Computed values

formula, space group, case, method, mean distance from the doped site to its 5 nearest neighbours [Å], change in volume per atom [%]
orthorhombic silver sulfide, "Cmcm, #63", "Cl substituting for S (Cl_S), doped at 1 in 8, biaxially strained by -2.4% in the (001) plane", DFT (PBEsol), 2.813, 5.255